First-principles data

We ran r2SCAN+SOC on positive charge carriers (holes) in beta-lead(II) oxide and found that its Seebeck coefficient at 600 K (doping 1e+18 per cm³) is 823 μV/K, its Seebeck coefficient at 600 K (doping 1e+19 per cm³) is 624 μV/K, its Seebeck coefficient at 600 K (doping 1e+20 per cm³) is 426 μV/K and its Seebeck coefficient at 600 K (doping 1e+21 per cm³) is 229 μV/K.

We ran HSE06+SOC on electrons in BaSrBi2O6 (P21) and found that its Seebeck coefficient at 600 K (doping 1e+18 per cm³) is -474 μV/K, its Seebeck coefficient at 600 K (doping 1e+19 per cm³) is -283 μV/K, its Seebeck coefficient at 600 K (doping 1e+20 per cm³) is -142 μV/K and its Seebeck coefficient at 600 K (doping 1e+21 per cm³) is -58 μV/K.